{"formula": "tetragonal CsLiCdTe₂", "sg": "I4̄m2, tetragonal", "xc": "MACE-MPA-0+D3(BJ) (machine-learned potential)", "bulk modulus [GPa]": 19}
{"formula": "monoclinic Y₂SnS₄", "sg": "C2/m, monoclinic", "xc": "DFT-LDA", "bulk modulus [GPa]": 54}
{"formula": "rhombohedral Hg₂Be₃S₄Se", "sg": "R3m, rhombohedral", "xc": "GGA-PBEsol", "bulk modulus [GPa]": 71}
{"formula": "gamma-TiAl", "sg": "P4/mmm", "expt.": "TiAl (γ, P4/mmm): bulk modulus = 111 GPa", "xc": "PET-OMAD-S (machine-learned potential)", "bulk modulus [GPa]": 106}
{"formula": "CsAg2Bi", "sg": "Pmmn", "xc": "GGA-PBEsol", "bulk modulus [GPa]": 21}
{"formula": "orthorhombic InBiS₃", "sg": "Pnma, orthorhombic", "xc": "MACE-MPA-0 (machine-learned potential)", "bulk modulus [GPa]": 20}
{"formula": "hexagonal MoNbS₂Se₂", "sg": "P6̄m2, hexagonal", "xc": "rVV10", "bulk modulus [GPa]": 51}
{"formula": "rhombohedral magnesium zirconate (MgZrO₃)", "sg": "R3̄c, rhombohedral", "xc": "GGA-PBEsol", "bulk modulus [GPa]": 181}
{"formula": "Sc2NiZn", "sg": "P4/mmm", "xc": "HSE06 hybrid DFT", "bulk modulus [GPa]": 93}
{"formula": "tetragonal CdZn₂STe₂", "sg": "I4̄m2, tetragonal", "xc": "Stillinger-Weber (force field)", "bulk modulus [GPa]": 63}
{"formula": "rhombohedral Ga₇P₃AsSb₃", "sg": "R3m, rhombohedral", "xc": "GGA-PBEsol", "bulk modulus [GPa]": 64}
{"formula": "orthorhombic In₂Ga₃N₂As₃", "sg": "Imm2, orthorhombic", "xc": "MACE-MPA-0 (machine-learned potential)", "remark": "doubtful: it relaxed to a cell whose proportions differ from the given one's by over 8%", "bulk modulus [GPa]": 74}
{"formula": "hexagonal WPd₃", "sg": "P6₃/mmc, hexagonal", "xc": "HSE06 hybrid DFT", "bulk modulus [GPa]": 244}
{"formula": "hexagonal Ta₂WN₃", "sg": "P6̄2c, hexagonal", "xc": "GGA-PBEsol", "bulk modulus [GPa]": 334}
{"formula": "tetragonal Sc₃Al₂N₅", "sg": "I4/mmm, tetragonal", "xc": "GGA-PBEsol", "bulk modulus [GPa]": 221}
{"formula": "orthorhombic CuAgSn₈", "sg": "C222, orthorhombic", "xc": "GGA-PBEsol", "bulk modulus [GPa]": 60}
{"formula": "YGaF6", "sg": "Fm-3m", "xc": "PET-MAD-S 1.6 (machine-learned potential)", "bulk modulus [GPa]": 94}
{"formula": "tetragonal MgGa₂Ge", "sg": "P4/mmm, tetragonal", "xc": "r2SCAN meta-GGA", "remark": "doubtful: it relaxed to a cell whose proportions differ from the given one's by over 8%", "bulk modulus [GPa]": 60}
{"formula": "orthorhombic Ca₂AsF", "sg": "Pmmn, orthorhombic", "xc": "PET-MAD-S 1.6 (machine-learned potential)", "bulk modulus [GPa]": 53}
{"formula": "tetragonal TiRu₂Ge", "sg": "P4/mmm, tetragonal", "xc": "r2SCAN meta-GGA", "bulk modulus [GPa]": 244}
{"formula": "FeMo3Al2", "sg": "P3m1", "xc": "MACE-MPA-0 (machine-learned potential)", "remark": "not the ground state", "bulk modulus [GPa]": 172}
{"formula": "tetragonal Ba₂SrCaAu", "sg": "P4/mmm, tetragonal", "xc": "GGA-PBEsol", "bulk modulus [GPa]": 19}
{"formula": "triclinic Pt₂IBr₃", "sg": "P1, triclinic", "xc": "GGA-PBEsol", "bulk modulus [GPa]": 11}
{"formula": "orthorhombic Ti₅Ga", "sg": "Cmmm, orthorhombic", "xc": "MACE-MPA-0 (machine-learned potential)", "bulk modulus [GPa]": 113}